First-principles data

crystal & space group & case & functional & result \\
\hline
Mn3Cr2V & P4/mmm & - & hybrid DFT (HSE06) & density of states within about 0.4 eV of the Fermi level 0.808 states/eV per atom \\
SnPdBa & P213 & neutral missing Pd atom (V_Pd), 24 atoms/cell & r2SCAN+SOC & density of states within about 0.4 eV of the Fermi level 0.405 states/eV per atom \\
Heusler Co2MnSi & - & Sb-for-Si substitution (Sb_Si), substitution level 1/8 & DFT (r2SCAN) & density of states within about 0.4 eV of the Fermi level 0.290 states/eV per atom; spin polarisation near the Fermi level 84.78 %; net spin moment of the cell 41 μB; largest spin moment on one atom 3.264 μB \\
AlZr3O & Cmcm & - & r2SCAN+SOC & density of states within about 0.4 eV of the Fermi level 0.546 states/eV per atom \\
PtPd5Fe2 & I4/mmm & - & DFT (LDA) & density of states within about 0.4 eV of the Fermi level 1.093 states/eV per atom; spin polarisation near the Fermi level -48.10 %; shear modulus (Hill average) 88.59 GPa; Young's modulus (Hill average) 235.6 GPa; largest spin moment on one atom 3.199 μB; magnetocrystalline anisotropy (positive for an easy axis) 0.052 meV/atom \\
Cr3Ti3HfN7 & R3m & Pb-for-Ti substitution (Pb_Ti) (site 1 of 3), 11.1% Pb-doped & DFT-PBEsol & density of states within about 0.4 eV of the Fermi level 0.463 states/eV per atom; spin polarisation near the Fermi level 13.57 %; net spin moment of the cell 19.18 μB; largest spin moment on one atom 2.065 μB \\
Pd2SrSiAs & I4mm & neutral Pd self-interstitial (Pd_i), 25 atoms/cell & r2SCAN+D3(BJ) & density of states within about 0.4 eV of the Fermi level 0.424 states/eV per atom \\
TaPtCu4 & F-43m & Pd substituting for Cu, 1 in 16 & DFT (r2SCAN) & density of states within about 0.4 eV of the Fermi level 0.440 states/eV per atom \\